Q: What does PBE0-D3(BJ)//ωB97X-D3(BJ) give for the gas-phase reaction between CoCl2 and SiF2 yielding the insertion product Co(SiClF2)Cl (remark: the same calculation in ωB97M-V missed its lab check on activation energies)?
A: The transition-state enthalpy (298 K, quartet, step 2 of 2) relative to infinitely separated reactants is -100.0 kJ mol⁻¹.

Task: estimate the PBE0-D3(BJ)//ωB97X-D3(BJ) result for the gas-phase ligand exchange Rh(acac)(cod) + AlI3 → Rh(cod)I + Al(acac)I2 (acac: acetylacetonate, cod: 1,5-cyclooctadiene) (remark: not checked against measurements; a far lower saddle may exist).
Answer: enthalpy of the singlet transition state for step 2 of 2 relative to the separated reactants at 298 K -139.8 kJ mol⁻¹

Task: estimate the ωB97M-V//ωB97X-D3(BJ) result for the gas-phase ligand exchange Hf(C2H5)Cl3 + Zn(C2H5)2 → Hf(C2H5)2Cl2 + Zn(C2H5)Cl (remark: not checked against measurements; the saddle lies below the separated products; a lower saddle may exist; part of the path wasn't followed, so the barrier may be higher).
Answer: 298 K enthalpy of the transition structure on the singlet PES relative to infinitely separated reactants -5.2 kJ mol⁻¹

Task: estimate the PW6B95-D3(BJ)//ωB97X-D3(BJ) result for the gas-phase protolysis WHCp2F + HF → WCp2F2 + H2 (remark: the same calculation in ωB97M-V missed its lab check on activation energies; DFT didn't confirm the whole path; part of the path wasn't followed, so the barrier may be higher).
Answer: 298 K enthalpy of the transition structure on the singlet PES relative to infinitely separated reactants 133.6 kJ mol⁻¹

Q: What does r2SCAN-D4//ωB97X-D3(BJ) give for the bimolecular gas-phase exchange ReF6 + TiCl4 → ReClF5 + TiCl3F (remark: not checked against measurements; strong spin-orbit coupling is left out)?
A: The transition-state enthalpy at 298 K relative to the separated reactants, doublet path, step 2 of 2 is 47.6 kJ mol⁻¹.

Task: estimate the PW6B95-D3(BJ)//ωB97X-D3(BJ) result for the gas-phase silylation Pt(CH3)2(CO)2 + Si2H6 → Pt(SiH3)(CH3)(CO)2 + SiH3CH3 (remark: not checked against measurements; a far lower saddle may exist).
Answer: enthalpy of the singlet transition state for step 2 of 2 relative to the separated reactants at 298 K 88.8 kJ mol⁻¹

Q: What does PBE0-D3(BJ)//ωB97X-D3(BJ) give for the formation of RhCl2 and GeH3Cl from RhCl3 and GeH3 via gas-phase abstraction (remark: the same calculation in ωB97M-V missed its lab check on activation energies; a ground state's spin is unsure)?
A: The transition-state enthalpy at 298 K relative to the separated reactants, doublet path, step 1 of 2 is -223.4 kJ mol⁻¹.

Q: What does PBE0-D3(BJ)//ωB97X-D3(BJ) give for the gas-phase oxygen transfer Ir(EtCp)(CO) + N2O → IrO(EtCp)(CO) + N2 (remark: the same calculation in ωB97M-V missed its lab check on activation energies; strong spin-orbit coupling is left out; a far lower saddle may exist)?
A: The enthalpy of the singlet transition state for step 1 of 2 relative to the separated reactants at 298 K is -33.8 kJ mol⁻¹.

Q: What does ωB97M-V//ωB97X-D3(BJ) give for the gas-phase abstraction Ir(acac)(CO)2 + O → Ir(CH3C(O)CHC(CH2)O)(CO)2 + OH (acac: acetylacetonate) (remark: this method missed its lab check on activation energies)?
A: The relative enthalpy of the triplet transition state for step 2 of 2 at 298 K (separated reactants = 0) is 20.6 kJ mol⁻¹.

Task: estimate the PBE0-D3(BJ)//ωB97X-D3(BJ) result for the bimolecular gas-phase exchange SnCl2 + BBr3 → SnBrCl + BBr2Cl (remark: not checked against measurements).
Answer: enthalpy of the singlet transition state for step 2 of 2 relative to the separated reactants at 298 K -34.5 kJ mol⁻¹

Task: estimate the r2SCAN-D4//ωB97X-D3(BJ) result for the gas-phase protolysis Ni(Me-amd)2 + HI → Ni(Me-amd)I + HMe-amd (HMe-amd: N,N'-dimethylacetamidine, Me-amd: N,N'-dimethylacetamidinate) (remark: the same calculation in ωB97M-V missed its lab check on activation energies; spin-contaminated).
Answer: enthalpy of the singlet transition state for step 2 of 2 relative to the separated reactants at 298 K -77.9 kJ mol⁻¹

Task: estimate the r2SCAN-D4//ωB97X-D3(BJ) result for the gas-phase ligand exchange TiCpCl3 + AlH3 → TiHCl3 + AlH2Cp (remark: not checked against measurements; one step's saddle wasn't found in DFT).
Answer: enthalpy of the singlet transition state for step 1 of 2 relative to the separated reactants at 298 K 25.3 kJ mol⁻¹

Q: What does r2SCAN-D4//ωB97X-D3(BJ) give for the gas-phase ligand transfer Ti(N(CH3)2)4 + SiH2I2 -> Ti(N(CH3)2)3I + SiH2IN(CH3)2 (remark: not checked against measurements; part of the path wasn't followed, so the barrier may be higher)?
A: The 298 K enthalpy of the transition structure on the singlet PES relative to infinitely separated reactants is -7.4 kJ mol⁻¹.

Q: What does r2SCAN-D4//ωB97X-D3(BJ) give for the reaction of GeCl(NH2)3 with NH3 to form Ge(NH2)4 and HCl in the gas phase (remark: the same calculation in ωB97M-V missed its lab check on activation energies)?
A: The enthalpy of the singlet transition state for step 1 of 2 relative to the separated reactants at 298 K is 16.0 kJ mol⁻¹.

Q: What does PW6B95-D3(BJ)//ωB97X-D3(BJ) give for the gas-phase protolysis Pt(CH3)2CpI + HI → Pt(CH3)CpI2 + CH4 (remark: the same calculation in ωB97M-V missed its lab check on activation energies)?
A: The enthalpy of the singlet transition state for step 2 of 2 relative to the separated reactants at 298 K is 83.2 kJ mol⁻¹.

Q: What does r2SCAN-D4//ωB97X-D3(BJ) give for the gas-phase silylation Ir(acac)(cod) + SiH2Cl2 → Ir(SiHCl2)(cod) + Hacac (Hacac: acetylacetone (enol), acac: acetylacetonate, cod: 1,5-cyclooctadiene) (remark: not checked against measurements)?
A: The enthalpy of the singlet transition state for step 1 of 2 relative to the separated reactants at 298 K is 2.5 kJ mol⁻¹.

Q: What does ωB97M-V//ωB97X-D3(BJ) give for the gas-phase reaction Hf(CH3)2Cp2 + SiCl(OSiH3)3 → Hf(CH3)2CpCl + Si(OSiH3)3(cyclo[CHCHCHCHCH]) (second reactant: a molecular model of a chloride; surface modeled: silica) (remark: not checked against measurements)?
A: The enthalpy of the singlet transition state for step 2 of 2 relative to the separated reactants at 298 K is 137.7 kJ mol⁻¹.

Task: estimate the PBE0-D3(BJ)//ωB97X-D3(BJ) result for the gas-phase reaction CoCp2 + Si(OCH3)(OSiH3)3 → Co(CH3O)Cp + Si(OSiH3)3(cyclo[CHCHCHCHCH]) (second reactant: a molecular model of a methoxy group; surface modeled: silica) (remark: not checked against measurements; another of the model's groups binds in the highest saddle, which may lie too low; spin-contaminated).
Answer: transition-state enthalpy at 298 K relative to the separated reactants, doublet path, step 2 of 2 188.7 kJ mol⁻¹

Task: estimate the r2SCAN-D4//ωB97X-D3(BJ) result for the gas-phase ligand substitution of PtF6 with SiH3N(CH3)2, giving Pt(N(CH3)2)F5 and releasing SiH3F (remark: not checked against measurements; one step's saddle wasn't found in DFT; strong spin-orbit coupling is left out).
Answer: relative enthalpy of the triplet transition state for step 2 of 2 at 298 K (separated reactants = 0) -164.6 kJ mol⁻¹

Q: What does PBE0-D3(BJ)//ωB97X-D3(BJ) give for the gas-phase ligand exchange MoO2Cl2 + BBr3 → MoO2BrCl + BBr2Cl (remark: not checked against measurements)?
A: The enthalpy of the singlet transition state for step 1 of 2 relative to the separated reactants at 298 K is 27.9 kJ mol⁻¹.

Q: What does CCSD(T)//ωB97X-D3(BJ) give for the gas-phase oxidative-addition pathway from IrCl3 + N2H4 to Ir(NH2)2Cl3 (remark: the same calculation in ωB97M-V missed its lab check on activation energies; DFT didn't confirm the whole path; part of the path wasn't followed, so the barrier may be higher; strong spin-orbit coupling is left out; its basis overbinds saddles with such heavy atoms, so the barrier is probably too low)?
A: The enthalpy of the singlet transition state for step 2 of 2 relative to the separated reactants at 298 K is -141.7 kJ mol⁻¹.

Task: estimate the PW6B95-D3(BJ)//ωB97X-D3(BJ) result for the gas-phase ligand-exchange reaction Co(acac)2 + SiCl4 → Co(acac)Cl + SiCl3OC(CH3)(CHC(CH3)(O)) (acac: acetylacetonate) (remark: not checked against measurements).
Answer: transition-state enthalpy (298 K, quartet, step 1 of 2) relative to infinitely separated reactants 27.1 kJ mol⁻¹

Q: What does PBE0-D3(BJ)//ωB97X-D3(BJ) give for the gas-phase oxidative addition Pt(CH3)2(CO) + HBr → PtH(CH3)2Br(CO) (remark: the same calculation in ωB97M-V missed its lab check on activation energies; part of the path wasn't followed, so the barrier may be higher)?
A: The 298 K enthalpy of the transition structure on the singlet PES relative to infinitely separated reactants is -41.0 kJ mol⁻¹.

Task: estimate the PBE0-D3(BJ)//ωB97X-D3(BJ) result for the bimolecular gas-phase exchange ReF6 + Al(CH3)2Cl → ReClF5 + Al(CH3)2F (remark: not checked against measurements; strong spin-orbit coupling is left out).
Answer: transition-state enthalpy at 298 K relative to the separated reactants, doublet path, step 1 of 2 2.4 kJ mol⁻¹

Q: What does PBE0-D3(BJ)//ωB97X-D3(BJ) give for the gas-phase silylation Rh(EtCp)(cod) + SiH4 → Rh(SiH3)(cod) + EtCpH (EtCpH: 1-ethylcyclopentadiene, cod: 1,5-cyclooctadiene) (remark: not checked against measurements; part of the path wasn't followed, so the barrier may be higher; a lower saddle may exist)?
A: The enthalpy of the singlet transition state for step 2 of 2 relative to the separated reactants at 298 K is 125.3 kJ mol⁻¹.

Task: estimate the PBE0-D3(BJ)//ωB97X-D3(BJ) result for the gas-phase ligand exchange Ni(acac)2 + AlH(CH3)2 → NiH(acac) + Al(acac)(CH3)2 (acac: acetylacetonate) (remark: not checked against measurements; a ground state's spin is unsure).
Answer: relative enthalpy of the triplet transition state for step 2 of 2 at 298 K (separated reactants = 0) -116.8 kJ mol⁻¹

Q: What does ωB97M-V//ωB97X-D3(BJ) give for the gas-phase ligand exchange Sc(MeCp)3 + AlCl3 → Sc(MeCp)2Cl + Al(MeCp)Cl2 (remark: not checked against measurements)?
A: The enthalpy of the singlet transition state for step 1 of 2 relative to the separated reactants at 298 K is -83.7 kJ mol⁻¹.

Task: estimate the ωB97M-V//ωB97X-D3(BJ) result for the gas-phase ligand exchange RhF6 + Ga(CH3)3 → Rh(CH3)F5 + Ga(CH3)2F (remark: not checked against measurements; one step's saddle wasn't found in DFT).
Answer: transition-state enthalpy (298 K, quartet, step 1 of 2) relative to infinitely separated reactants -336.2 kJ mol⁻¹

Q: What does r2SCAN-D4//ωB97X-D3(BJ) give for the bimolecular gas-phase exchange GaH(CH3)2 + AlH3 → GaH2(CH3) + AlH2(CH3) (remark: not checked against measurements)?
A: The enthalpy of the singlet transition state for step 2 of 2 relative to the separated reactants at 298 K is -67.3 kJ mol⁻¹.

Q: What does PW6B95-D3(BJ)//ωB97X-D3(BJ) give for the bimolecular gas-phase exchange IrCl(CO)3 + Si2H6 → IrH(CO)3 + SiH3SiH2Cl (remark: not checked against measurements)?
A: The enthalpy of the singlet transition state for step 1 of 2 relative to the separated reactants at 298 K is 29.3 kJ mol⁻¹.

Task: estimate the ωB97M-V//ωB97X-D3(BJ) result for the gas-phase reaction Pt(CH3)2(cod) + SiHCl3 → Pt(SiCl3)(CH3)(cod) + CH4 (cod: 1,5-cyclooctadiene) (remark: not checked against measurements).
Answer: enthalpy of the singlet transition state for step 1 of 2 relative to the separated reactants at 298 K 54.8 kJ mol⁻¹

Task: estimate the PW6B95-D3(BJ)//ωB97X-D3(BJ) result for the gas-phase ligand exchange NbCp(CO)4 + Al(CH3)3 → Nb(CH3)(CO)4 + Al(CH3)2Cp (remark: not checked against measurements; the saddle lies below the separated products; part of the path wasn't followed, so the barrier may be higher).
Answer: 298 K enthalpy of the transition structure on the singlet PES relative to infinitely separated reactants 146.6 kJ mol⁻¹